Computed values

amorphous In-Ga-Zn oxide (In:Ga:Zn = 2:1:3), In atom (bonded to 5 O; 3.99 Å from the defect) at an O vacancy (charge +2; the missing O was bonded to 2 In and 2 Zn; nearest metals Zn at 1.8 Å, In at 2.6 Å, Zn at 2.6 Å, In at 2.7 Å and In at 3.4 Å) by r2SCAN meta-GGA (remark: such values missed their lab check, which had only other elements; a learned potential made the glass; includes a lasting rearrangement of the glass) => quadrupole coupling C_Q of ¹¹⁵In 182 MHz, field-gradient asymmetry η 0.76
melt-quenched amorphous InGaZnO4 (quench rate 3 K/ps), In atom (bonded to 6 O at 2.07 to 2.30 Å), defect-free, quenched sample 6 by LAK on r2SCAN geometries (remark: such values missed their lab check, which had only other elements; a learned potential made the glass) => quadrupole coupling C_Q of ¹¹⁵In 234 MHz
amorphous 5:1:6 indium-gallium-zinc oxide, In atom (bonded to 6 O; 3.99 Å from the defect) at an O vacancy with one H 3.3 Å away (charge -1; as H on metal; the missing O was bonded to 2 In and 2 Zn; the metals nearest to the vacant site are In at 1.6 Å, Zn at 1.8 Å, Zn at 2.0 Å, Zn at 2.3 Å and Zn at 3.6 Å) by r2SCAN meta-GGA (remark: such values missed their lab check, which had only other elements; a learned potential made the glass; it may ionize in a larger cell; metals trap two of the electrons, and in HSE06 such forms are almost never as stable as charge +1) => quadrupole coupling C_Q of ¹¹⁵In 224 MHz, field-gradient asymmetry η 0.80
amorphous 1:2:1 indium-gallium-zinc oxide, In atom (bonded to 6 O; 3.18 Å from the defect) at an O vacancy with one H 3.9 Å away (charge -1; as H on metal; the missing O was bonded to 1 In, 2 Ga and 1 Zn; the metals nearest to the vacant site are Ga at 1.8 Å, In at 2.0 Å, In at 2.2 Å, Zn at 2.5 Å and In at 3.2 Å) by r2SCAN meta-GGA (remark: such values missed their lab check, which had only other elements; a learned potential made the glass; the structure isn't a minimum in HSE06; metals trap two of the electrons, and in HSE06 such forms are almost never as stable as charge +1) => quadrupole coupling C_Q of ¹¹⁵In -264 MHz, field-gradient asymmetry η 0.88
a-InZnO (In:Zn = 1:5), In atom (bonded to 6 O at 2.07 to 2.42 Å), defect-free, quenched sample 5 by LAK on r2SCAN geometries (remark: such values missed their lab check, which had only other elements; a learned potential made the glass) => quadrupole coupling C_Q of ¹¹⁵In -294 MHz
a-InZnO (In:Zn = 5:1), In atom (bonded to 5 O; 2.82 Å from the defect) at interstitial H (charge +1; as a hydroxyl; nearest metals In at 2.6 Å, In at 2.7 Å, In at 2.8 Å, In at 2.9 Å and In at 3.1 Å) by LAK on r2SCAN geometries (remark: such values missed their lab check, which had only other elements; a learned potential made the glass) => quadrupole coupling C_Q of ¹¹⁵In 235 MHz
amorphous In-Ga-Zn oxide (In:Ga:Zn = 5:1:3), In atom (neighbours O at 2.04, 2.20, 2.21, 2.35 and 2.43 Å; H at 1.89 Å; nearest metal Zn at 3.18 Å; 1.89 Å from the defect) at an O vacancy with one H 3.7 Å away (charge +1; as H on metal; the missing O was bonded to 3 In and 1 Zn; the metals nearest to the vacant site are Zn at 1.6 Å, In at 2.1 Å, In at 2.6 Å, Zn at 3.0 Å and In at 3.0 Å) by HSE06 on r2SCAN geometries (remark: such values missed their lab check, which had only other elements; a learned potential made the glass) => quadrupole coupling C_Q of ¹¹⁵In -295 MHz, field-gradient asymmetry η 0.68
a-InGaO (In:Ga = 1:1), In atom (bonded to 6 O; 3.92 Å from the defect) at interstitial H (charge -1; as H on metal; nearest metals Ga at 1.5 Å, Ga at 1.7 Å, Ga at 2.9 Å, In at 3.0 Å and In at 3.3 Å) by LAK on r2SCAN geometries (remark: such values missed their lab check, which had only other elements; a learned potential made the glass; usually not the lowest form at this charge) => quadrupole coupling C_Q of ¹¹⁵In 154 MHz
a-InGaO (In:Ga = 3:1), In atom (bonded to 6 O; 3.79 Å from the defect) at interstitial H (charge +1; as a hydroxyl; nearest metals In at 2.4 Å, In at 2.4 Å, In at 2.8 Å, In at 2.9 Å and In at 2.9 Å) by r2SCAN meta-GGA (remark: such values missed their lab check, which had only other elements; a learned potential made the glass) => quadrupole coupling C_Q of ¹¹⁵In -337 MHz, field-gradient asymmetry η 0.51
a-InGaO (In:Ga = 2:1), In atom (with a share of the trapped electrons; neighbours O at 2.16, 2.19, 2.26, 2.29 and 2.35 Å; nearest metal In at 2.75 Å; 2.08 Å from the defect) at an O vacancy (charge 0; the missing O was bonded to 4 In; nearest metals In at 1.8 Å, In at 2.1 Å, In at 2.3 Å, In at 2.7 Å and Ga at 3.7 Å) by LAK on r2SCAN geometries (remark: such values missed their lab check, which had only other elements; a learned potential made the glass) => quadrupole coupling C_Q of ¹¹⁵In -250 MHz, field-gradient asymmetry η 0.33
amorphous In-Ga-Zn oxide (In:Ga:Zn = 10:1:1), In atom (bonded to 6 O; 2.45 Å from the defect) at an O vacancy (charge +2; the missing O was bonded to 2 In and 1 Ga; nearest metals Ga at 2.1 Å, In at 2.4 Å, In at 2.4 Å, Zn at 2.9 Å and In at 3.5 Å) by r2SCAN meta-GGA (remark: such values missed their lab check, which had only other elements; a learned potential made the glass) => quadrupole coupling C_Q of ¹¹⁵In 98 MHz, field-gradient asymmetry η 0.70
amorphous 2:1:2 indium-gallium-zinc oxide, In atom (bonded to 6 O; to 5 O without the defect; 3.75 Å from the defect) at interstitial H (charge -1; as H on metal; nearest metals Zn at 1.7 Å, Zn at 1.7 Å, In at 3.2 Å, In at 3.2 Å and Zn at 3.5 Å) by LAK on r2SCAN geometries (remark: such values missed their lab check, which had only other elements; a learned potential made the glass; usually not the lowest form at this charge) => quadrupole coupling C_Q of ¹¹⁵In -238 MHz
amorphous In2O3 (a-In2O3), In atom (bonded to 6 O at 2.11 to 2.39 Å), defect-free, quenched sample 5 by r2SCAN with semicore states (remark: such values missed their lab check, which had only other elements; a learned potential made the glass) => quadrupole coupling C_Q of ¹¹⁵In -135 MHz
amorphous In-Ga-Zn oxide (In:Ga:Zn = 1:1:2), In atom (bonded to 5 O at 2.07 to 2.19 Å), defect-free, quenched sample 8 by LAK on r2SCAN geometries (remark: such values missed their lab check, which had only other elements; a learned potential made the glass) => quadrupole coupling C_Q of ¹¹⁵In -172 MHz
amorphous 3:2:1 indium-gallium-zinc oxide, In atom (bonded to 5 O; 3.51 Å from the defect) at an O vacancy holding one H (charge -1; as H on metal; the missing O was bonded to 2 In and 1 Ga; nearest metals Ga at 1.9 Å, In at 2.3 Å, In at 2.3 Å, In at 3.3 Å and In at 3.5 Å) by LAK on r2SCAN geometries (remark: such values missed their lab check, which had only other elements; a learned potential made the glass; it may ionize in a larger cell; metals trap two of the electrons, and in HSE06 such forms are almost never as stable as charge +1) => quadrupole coupling C_Q of ¹¹⁵In 191 MHz
a-InZnO (In:Zn = 2:1), In atom (neighbours O at 2.02, 2.08, 2.16 and 2.18 Å; H at 1.85 Å; nearest metal In at 3.17 Å; 1.85 Å from the defect) at an O vacancy with one H 3.1 Å away (charge -1; as H on metal; the missing O was bonded to 3 In; the metals nearest to the vacant site are In at 1.5 Å, In at 2.1 Å, In at 2.4 Å, Zn at 2.4 Å and In at 3.6 Å) by r2SCAN meta-GGA (remark: such values missed their lab check, which had only other elements; a learned potential made the glass; it may ionize in a larger cell; metals trap two of the electrons, and in HSE06 such forms are almost never as stable as charge +1; includes a lasting rearrangement of the glass) => quadrupole coupling C_Q of ¹¹⁵In 221 MHz, field-gradient asymmetry η 0.70
amorphous In-Ga-Zn oxide (In:Ga:Zn = 1:3:6), In atom (bonded to 5 O; 2.86 Å from the defect) at an O vacancy (charge +2; the missing O was bonded to 3 In and 1 Zn; nearest metals Zn at 2.4 Å, In at 2.4 Å, In at 2.5 Å, In at 2.7 Å and In at 2.9 Å) by HSE06 on r2SCAN geometries (remark: such values missed their lab check, which had only other elements; a learned potential made the glass; includes a lasting rearrangement of the glass) => quadrupole coupling C_Q of ¹¹⁵In 96 MHz
a-InGaO (In:Ga = 1:2), In atom (bonded to 5 O; 2.54 Å from the defect) at an O vacancy (charge +2; the missing O was bonded to 1 In and 2 Ga; nearest metals Ga at 1.7 Å, Ga at 2.0 Å, In at 2.5 Å, Ga at 3.0 Å and Ga at 3.0 Å) by LAK on r2SCAN geometries (remark: such values missed their lab check, which had only other elements; a learned potential made the glass) => quadrupole coupling C_Q of ¹¹⁵In 237 MHz
amorphous 4:2:3 indium-gallium-zinc oxide, In atom (bonded to 5 O; 3.54 Å from the defect) at an O vacancy (charge 0; the missing O was bonded to 1 In, 1 Ga and 1 Zn; nearest metals Ga at 1.7 Å, Zn at 1.9 Å, In at 2.4 Å, Zn at 3.0 Å and Zn at 3.5 Å) by HSE06 on r2SCAN geometries (remark: such values missed their lab check, which had only other elements; a learned potential made the glass) => quadrupole coupling C_Q of ¹¹⁵In -170 MHz
amorphous 4:1:1 indium-gallium-zinc oxide, In atom (bonded to 6 O; 2.82 Å from the defect) at interstitial H (charge +1; as a hydroxyl; nearest metals Zn at 2.4 Å, Ga at 2.5 Å, In at 2.6 Å, In at 2.8 Å and In at 2.9 Å) by LAK on r2SCAN geometries (remark: such values missed their lab check, which had only other elements; a learned potential made the glass; the sign means little, as η is near 1) => quadrupole coupling C_Q of ¹¹⁵In -142 MHz
amorphous 2:3:1 indium-gallium-zinc oxide, In atom (with a share of the trapped electrons; neighbours O at 2.16, 2.21 and 2.33 Å; H at 1.91 Å; nearest metal Ga at 2.55 Å; 1.74 Å from the defect) at an O vacancy holding one H (charge -1; as H on metal; the missing O was bonded to 2 In, 1 Ga and 1 Zn; nearest metals In at 1.7 Å, Zn at 2.2 Å, Ga at 2.3 Å, In at 3.1 Å and Ga at 3.4 Å) by LAK on r2SCAN geometries (remark: such values missed their lab check, which had only other elements; a learned potential made the glass; it may ionize in a larger cell; metals trap two of the electrons, and in HSE06 such forms are almost never as stable as charge +1) => quadrupole coupling C_Q of ¹¹⁵In 182 MHz, field-gradient asymmetry η 0.48
a-InZnO (In:Zn = 1:2), In atom (bonded to 4 O; to 6 O without the defect; 2.66 Å from the defect) at an O vacancy with two H 4.3 Å away (charge 0; as two H on metals; the missing O was bonded to 4 In; the metals nearest to the vacant site are In at 2.2 Å, In at 2.7 Å, In at 2.7 Å, In at 2.9 Å and Zn at 3.0 Å) by r2SCAN meta-GGA (remark: such values missed their lab check, which had only other elements; a learned potential made the glass; includes a lasting rearrangement of the glass) => quadrupole coupling C_Q of ¹¹⁵In 224 MHz, field-gradient asymmetry η 0.70
a-InZnO (In:Zn = 1:1), In atom (neighbours O at 2.10, 2.15, 2.18, 2.24 and 2.62 Å; H at 1.82 Å; nearest metal In at 3.26 Å; 1.82 Å from the defect) at an O vacancy holding one H (charge -1; as H on metal; the missing O was bonded to 1 In and 3 Zn; nearest metals Zn at 2.2 Å, Zn at 2.2 Å, Zn at 2.2 Å, In at 2.3 Å and Zn at 2.7 Å) by HSE06 on r2SCAN geometries (remark: such values missed their lab check, which had only other elements; a learned potential made the glass; it may ionize in a larger cell; metals trap two of the electrons, and in HSE06 such forms are almost never as stable as charge +1) => quadrupole coupling C_Q of ¹¹⁵In -168 MHz, field-gradient asymmetry η 0.66
amorphous In-Zn oxide (In:Zn = 1:3), In atom (neighbours O at 2.07, 2.10, 2.17 and 2.21 Å; H at 1.82 Å; nearest metal Zn at 3.13 Å; 1.82 Å from the defect) at an O vacancy holding two H (charge 0; as two H on metals; the missing O was bonded to 1 In and 3 Zn; nearest metals In at 2.0 Å, Zn at 2.1 Å, Zn at 2.1 Å, Zn at 2.3 Å and In at 3.3 Å) by LAK on r2SCAN geometries (remark: such values missed their lab check, which had only other elements; a learned potential made the glass; the sign means little, as η is near 1) => quadrupole coupling C_Q of ¹¹⁵In -177 MHz, field-gradient asymmetry η 0.99
amorphous 1:4:1 indium-gallium-zinc oxide, In atom (bonded to 5 O at 2.04 to 2.29 Å), defect-free, quenched sample 4 by LAK on r2SCAN geometries (remark: such values missed their lab check, which had only other elements; a learned potential made the glass) => quadrupole coupling C_Q of ¹¹⁵In -328 MHz